Computed values

Calculations on As$_2$C$_2$HfNb$_3$ [#156] with r2SCAN yield a bare intraband plasma frequency ħω_p of 3.92 eV, a lowest principal unscreened plasma frequency of 3.86 eV, an energy of the lowest plasmon mode of 21.48 eV, a plasmonic figure of merit −ε′/ε″ at 633 nm of 0.01, a total solar absorptance of an opaque surface of 45 % and a luminous transmittance of a 10 nm thick film of 25 %.